{"formula": "B2BaBe2O7Sr", "sg": "P312", "xc": "r²SCAN+rVV10", "calculated direct gap E_g^dir [eV]": 4.96}
{"formula": "O5TeTl4", "sg": "P41", "xc": "r²SCAN+rVV10", "magnetization M [μB per atom]": 0.0}
{"formula": "FLi2MnO2", "sg": "C2/m", "xc": "r²SCAN+U", "calculated VBM–CBM gap [eV]": 1.9}
{"formula": "rubidium rhodium oxide (Rb4RhO4)", "sg": "I4/m", "case": "bands: r2scan, kelvin: 600", "xc": "r²SCAN+DMFT on the frontier bands at 600 K, paramagnetic", "paramagnetic gap from DMFT on the frontier bands [eV]": 4.2, "paramagnetic-state persistent on-site moment (one Cartesian component) from dynamical mean-field theory on the frontier bands [Bohr magnetons]": 3, "single-axis instantaneous local moment (frontier-band DMFT) [Bohr magnetons]": 3}
{"formula": "Fe2O6S", "sg": "R3m", "xc": "r²SCAN+U", "volumetric mass density [g/cm3]": 3.56}
{"formula": "NaZrS2", "sg": "P63/mmc", "xc": "r2SCAN", "compression modulus [GPa]": 65}
{"formula": "magnesium zinc oxide (MgZnO2)", "sg": "R-3m", "xc": "r2SCAN", "volumetric mass density [g/cm3]": 5.32}
{"formula": "vanadium tungsten chloride (VWCl6)", "sg": "P2/m", "xc": "r²SCAN+U+rVV10", "volumetric mass density [g/cm3]": 3.93, "decomposition energy (negative if stable) [meV atom⁻¹]": 6}
{"formula": "hexagonal lanthanum hydroxide", "sg": "P63/m", "xc": "r²SCAN+D4", "volumetric mass density [g/cm3]": 4.47, "decomposition energy (negative if stable) [meV atom⁻¹]": -55, "experiment": "density 4453 kg/m³ (hexagonal)"}
{"formula": "BiFMgNi2Y4", "sg": "I4/mcm", "xc": "r2SCAN", "remark": "the magnetic order is undecided", "magnetization M [μB per atom]": 0.2}
{"formula": "potassium cadmium antimonide (K11Cd2Sb5)", "sg": "P-1", "xc": "r²SCAN+rVV10", "formation energy [eV per atom]": -0.6}
{"formula": "Sr3TeO6", "sg": "R-3", "xc": "PBE", "formation energy [eV per atom]": -2.3}